Calculated properties

Within DFT-PBE, MnFeNi6 (space group Fm-3m, no. 225) (-0.75% (001) biaxial strain) is found to have a magnetic moment per atom of 1.23 μB per atom. ordered WS1.5Te0.5 (space group Pmc2_1, no. 26) (uniaxial [100] strain of -3.6%) was studied in DFT-PBE, where its directionally averaged hole effective mass (harmonic mean) equals 1.123 m_e.